| Formula | Space group | Method | Remark | Alloy formation enthalpy from the I4̄ parent compounds Mg₂SnGeP₄ and Mg₂SnGeAs₄ [meV/atom] |
|---|---|---|---|---|
| Mg₂SnGeAs₂P₂ | C2 | DFT-LDA | doubtful: it includes the strain energy of another functional's geometry | 3.226 |